Calculated properties

Sc₄Au₃Ge(101̄0) surface (space group R3̄m), 6.8 Å film
functional: HSE
electron work function: 3.42 eV

Sc₂MnRh₃(010) surface (space group Cmmm), 13.1 Å film
functional: PET-OMat-S (machine-learned potential)
surface energy γ: 1.58 J/m²

Zr₄O (space group Pm3̄m)
functional: r²SCAN
cell length a: 4.550 angstrom

KInO₂(112̄0) surface (space group P6₃/mmc), 8.3 Å film
functional: GGA-PBEsol
conduction band minimum below the vacuum level: 2.38 eV

MgLaAgIn (space group F4̄3m)
functional: PET-MAD-S 1.6 (machine-learned potential)
lowest zone-centre optic mode frequency (negative when imaginary): 67.01 cm^-1

Co3Ni3Cu (space group P63/m), Pt substituting for Ni, 1 in 12
functional: r²SCAN
N(E) within ~0.4 eV of E_F: 0.921 states/eV per atom
degree of spin polarisation around E_F: -68.24 %
net μ_spin per cell: 31.57 Bohr magnetons
highest spin magnetic moment among all atomic sites: 2.019 Bohr magnetons

SnPbGe10S2Se10 (space group Cm)
functional: PET-OMAD-S (machine-learned potential)
B_0: 46 GPa

SrMgZnGa₂(100) surface (space group I4̄m2), 6.5 Å film
functional: HSE
electron work function: 3.47 eV

Ba₂SrB₂O₆ (space group C2/m), neutral Baᵢ, 33-atom cell, from the pure elements
functional: r²SCAN
E_f: 4.96 eV

Nb₅Si₄ (space group P6₃/mcm), Ge_Si (8-fold site), 1 in 16
functional: r2SCAN+SOC
N(E) within ~0.4 eV of E_F: 0.508 states/eV per atom

BiTeCl (space group P63mc), sheet, 3 layers
functional: rev-vdW-DF2
remark: doubtful: the gap is so narrow that the bands may be inverted
harmonic mean of the directional hole effective masses: 1.549 m_e

SrMgCu₂Zn₂ (space group P3̄m1)
functional: SevenNet-0 (machine-learned potential)
remark: without LO-TO splitting
ω_max(Γ): 195 cm^-1